r2SCAN+rVV10 run on PbZrO3 (PZO) (space group P21/c, monoclinic), (001) surface, 11.3 Å film finished: E_surf = 0.8 J/m²
PBEsol run on La2AgP2O(110) (space group C2/m, monoclinic), 8.0 Å film finished: CBM depth below vacuum = 2.5 eV
HSE06 run on Sr-Zr-Pd compound SrZrPd2 (space group P4/mmm, tetragonal), neutral Pd vacancy, 32-atom cell finished: density of states within about 0.4 eV of the Fermi energy = 0.516 states/eV per atom
SG4 run on Nb-V-Al compound Nb2V3Al (space group P63/mmc, hexagonal), (10-10) surface, 4.2 Å film finished: density of states within about 0.2 eV of the Fermi energy = 1.355 states/eV per atom
r2SCAN run on Hf3TaRu2 (space group P4/mmm), neutral Hf vacancy (8-fold site), 24-atom cell, from the pure elements (remark: doubtful: it includes the strain energy of another functional's geometry) finished: E_form = 4.5 eV
PBEsol run on HfSnPtSe6, Pb substituting for Sn in a sheet, 1 in 4 finished: CBM depth below vacuum = 5.3 eV
GAM run on calcium palladium aluminum germanide (Ca2Pd3Al4Ge) (space group P-4m2, tetragonal) finished: density of states within about 0.4 eV of the Fermi energy = 0.448 states/eV per atom
PBEsol run on La2Ir4InGa3 (space group P-4m2) finished: E_form = -0.6 eV/atom
r2SCAN run on GdB2, (11-20) film, about 8 Å thick, with Sc for the outermost Gd finished: WF = 3.7 eV
r2SCAN run on Mg-La-Zn compound Mg3La2Zn3 (space group R3m, rhombohedral), (11-20) surface, 5.0 Å film (remark: doubtful) finished: density of states within about 0.2 eV of the Fermi energy = 0.684 states/eV per atom
vdW-DF run on ZrTiGe4O12 (space group C2, monoclinic), neutral Ge vacancy (site 1 of 2), 36-atom cell, from the pure elements (remark: doubtful: it includes the strain energy of another functional's geometry) finished: E_form = 8.2 eV
HSE06 run on silver palladium fluoride (Ag2PdF4) (space group P21/c, monoclinic), (010) surface, 8.7 Å film finished: ionization potential (IP) = 7.1 eV
PBEsol run on Hf-Au-In compound HfAuIn (space group P-6m2, hexagonal), Au-site Ni, 1 in 12 (remark: doubtful) finished: substitutional energy = 0.3 eV
HSE06 run on Zr-Rh-In compound ZrRh5In4 (space group P4/mmm, tetragonal), (110) surface, 6.9 Å film finished: WF = 4.6 eV
vdW-DF2 run on VSeSH (space group Pm, monoclinic) finished: calculated bandgap energy = 1.0 eV
PBEsol run on Sc6GeTe4S (space group C2/m, monoclinic) finished: V/N = 23 A^3/atom
PBEsol run on La-Ag-Ga compound La6AgGa (space group C2/m, monoclinic), Ag-site Cu, 1 in 4 finished: substitutional energy = 0.3 eV
r2SCAN run on Ca6Pd5 (space group C2/m), Pt substituting for Pd (site 1 of 3), 1 in 15 finished: substitutional energy = -0.7 eV
optB86b-vdW run on calcium hafnium niobium nitride (Ca4HfNb3N8) (space group R-3m, rhombohedral) finished: density of states within about 0.4 eV of the Fermi energy = 0.308 states/eV per atom
HISS run on In2Ga2Se3Te (space group Pm, monoclinic), nanosheet, 3 layers finished: calculated minimum direct energy gap = 1.668 eV
PBEsol run on Al2BP2As (space group I-4m2, tetragonal) finished: hole eff. mass (directional harmonic avg.) = 0.288 m₀, VRH shear modulus G = 53.07 GPa, Hill-averaged Young's modulus = 134.8 GPa, elastic stiffness c11 = 175.7 GPa, elastic stiffness c12 = 36.57 GPa
PBEsol run on L10 AuCu, Au-site Y, 1 in 16 finished: substitutional energy = -0.8 eV
PBEsol run on WIrRh, (010) film, about 9 Å thick (on the ordered crystal's own axes), with Co for the outermost Ir finished: magnetization M = 0.2 μ_B/atom
SevenNet-0 (machine-learned potential) run on tantalum nickel germanide (TaNiGe) (space group Pnma, orthorhombic), (100) surface, 12.4 Å film finished: E_surf = 2.1 J/m²
MACE-MPA-0 (machine-learned potential) run on lanthanum tin oxide (LaSnO) (space group P4/nmm, tetragonal) finished: V/N = 23 A^3/atom
HSE06 run on Pt-Pd-Zn compound Pt5PdZn2 (space group Pbam, orthorhombic), neutral Pt vacancy (site 2 of 3), 32-atom cell finished: density of states within about 0.4 eV of the Fermi energy = 0.609 states/eV per atom
LDA run on IrCoGe2Si2 (space group C2/m, monoclinic) finished: density of states within about 0.4 eV of the Fermi energy = 0.384 states/eV per atom
HSE06 run on zirconium tungsten silicide (ZrWSi) (space group Pnma, orthorhombic) finished: density of states within about 0.4 eV of the Fermi energy = 0.313 states/eV per atom
vdW-DF-C09 run on Ti-Mo-Rh compound Ti3MoRh (space group Cmcm, orthorhombic), (001) surface, 8.8 Å film finished: density of states within about 0.2 eV of the Fermi energy = 0.927 states/eV per atom
vdW-DF-cx run on BaCu2P2 (space group P4/nmm) finished: density of states within about 0.2 eV of the Fermi energy = 0.386 states/eV per atom
PET-OMat-S (machine-learned potential) run on TlP5 (thallium pentaphosphide) (space group Pmc21, orthorhombic) finished: E_form = 0.0 eV/atom
r2SCAN run on TlGeSbBr6 (space group P312), neutral H interstitial, 27-atom cell finished: calculated largest energy gap near the Fermi level = 2.296 eV, calculated highest occupied to lowest unoccupied eigenvalue gap = 2.296 eV